Simulation summary

PBEsol on HSE06 geometries run on monoclinic ZrO2 [P21/c], Ca on Zr's site next to a vacancy of O, charge +1, spin 1/2, on the O site with 3 Zr at a mean 2.09 Å, about C1 symmetry, nucleus: Zr with 7 O at 2.05 to 2.25 Å, 2.25 Å from the atom with the most spin (remark: this charge is never the stable one; the isotropic part lacks core polarization) finished: b(⁹¹Zr) (axial hf coupling, A∥ = a + 2b) = 0.32 MHz